{"formula": "monoclinic NiCoO2", "sg": "P2/m, No. 10", "case": "under biaxial strain of +2.4% in the (100) plane", "xc": "PBE", "remark": "doubtful", "DOS near E_F (about ±0.4 eV) [states/eV per atom]": 0.868}